{"compound": "Co1 La6 Pt5 Sc3", "space_group": "Pm, No. 6", "system": "intermediate defect pair", "method": "PBEsol", "average DOS within approximately ±0.4 eV of the Fermi level [states/eV per atom]": 0.991, "pair interaction energy (negative = attractive) [eV]": -0.047}
{"compound": "Pd1 Ta1 V4", "space_group": "Cmmm, No. 65", "method": "PBEsol", "average DOS within approximately ±0.4 eV of the Fermi level [states/eV per atom]": 0.980, "ΔH_mix relative to V5Pd (Cmmm) and Ta5Pd (Cmmm) [meV atom⁻¹]": 24.13}
{"compound": "As1 La6 P2 Te3", "space_group": "P-1, No. 2", "system": "neutral P self-interstitial, simulation box of 36 atoms", "method": "AM05", "average DOS within approximately ±0.4 eV of the Fermi level [states/eV per atom]": 0.415}
{"compound": "MgRh2Zn3Si2", "space_group": "P3m1", "method": "TM", "average DOS within approximately ±0.4 eV of the Fermi level [states/eV per atom]": 0.205}
{"compound": "Al1 Sn1 V6", "space_group": "Pm-3, No. 200", "system": "neutral vacant Sn site, simulation box of 32 atoms", "method": "LDA", "remark": "doubtful: the average over energy may be far from the value at the Fermi level itself, and can even change the other way", "average DOS within approximately ±0.4 eV of the Fermi level [states/eV per atom]": 1.554}
{"compound": "SrTiVO5", "space_group": "C2/c", "system": "Ba substituting for Sr, 1 in 4", "method": "AM05", "remark": "doubtful: the cells may differ in a second way, such as a distortion that only some of them made, so their differences needn't come from the stated change", "average DOS within approximately ±0.4 eV of the Fermi level [states/eV per atom]": 0.337, "spin polarization around the Fermi energy [%]": 60.99, "largest on-site spin moment [μ_B]": 1.059}
{"compound": "C3 Mo1 Ta1 Ti2", "space_group": "P-1, No. 2", "method": "HISS+SOC", "average DOS within approximately ±0.4 eV of the Fermi level [states/eV per atom]": 0.319}
{"compound": "O1 Sc3", "space_group": "P6322, No. 182", "system": "neutral vacant Sc site, simulation box of 24 atoms", "method": "LDA", "average DOS within approximately ±0.4 eV of the Fermi level [states/eV per atom]": 1.282}
{"compound": "Ga3 Mg1 Sn4 Sr2", "space_group": "C222, No. 21", "system": "neutral vacant Ga site (5-fold site), simulation box of 30 atoms", "method": "r2SCAN", "average DOS within approximately ±0.4 eV of the Fermi level [states/eV per atom]": 0.361}
{"compound": "Ba2 O6 Sn1 Y1", "space_group": "Fm-3m, No. 225", "method": "AM05", "average DOS within approximately ±0.4 eV of the Fermi level [states/eV per atom]": 0.779}
{"compound": "Au1 Ga1 Mg2 Sr1", "space_group": "I4mm, No. 107", "method": "r2SCAN", "average DOS within approximately ±0.4 eV of the Fermi level [states/eV per atom]": 0.557}
{"compound": "Hf6 In2 Ru1", "space_group": "P-62m, No. 189", "system": "neutral antisite Ru on the Hf sublattice (14-fold site), simulation box of 27 atoms", "method": "HISS", "average DOS within approximately ±0.4 eV of the Fermi level [states/eV per atom]": 0.545}